Ag₈In₈AsTe₇S₇At [P1] was studied in r2SCAN, where its V/N equals 29.5 Å^3/atom.
Within DD-r²SCANH with spin-orbit coupling, perovskite BaHfS₃ is found to have an excess of the smallest direct bandgap over the fundamental bandgap at the DD-r2SCANH level of 0.00 eV.
Within r2SCAN, MnW₆O₁₂ [R-3] is found to have a V/N of 12.1 Å^3/atom.
Li₃YB₂N₄ [P-3m1] was studied in r2SCAN, where its electronic contribution to the dielectric constant from r2SCAN equals 3.96.
CsAt [Pm-3m] was studied in r²SCAN+rVV10, where its V/N equals 50.0 Å^3/atom.
CsTbS2 [R-3m] was studied in r²SCAN+rVV10, where its rigidity modulus equals 29 GPa and its Young's modulus of elasticity equals 72 GPa.
Gd₂CrMo₂O₁₂ [Pba2] was studied in HSE06, where its calculated bandgap equals 4.06 eV.
Within r²SCAN+rVV10, MgIn₂Sb₂Te [Cmc2₁] is found to have a calculated smallest valence-to-conduction band separation at the same k-point of 1.06 eV.
Re6C2N [Cmcm] was studied in r2SCAN, where its bulk modulus K equals 424 GPa.
Within r2SCAN, a V_{Rh}⁰ center in NaCa₂Mg₈Rh₄ [I4/mmm] (at the Rh-rich extreme) is found to have a formation energy E_f of -0.28 eV.
The (10-11) facet of CaBi₄Si₃O₁₃ [P6₃] was studied in r2SCAN (remark: may be polar), where its surface energy γ equals 0.94 J/m2.
Within r2SCAN, Co₂ZrGe [P6₃/mmc] is found to have a density ρ of 8.07 g cm⁻³, a formation energy ΔE_cp relative to the most competing phases of 129 meV per atom, a cohesive energy (E_coh) of 5.12 eV atom⁻¹ and a total density of states (TDOS) at E_F of 0.40 per eV per atom.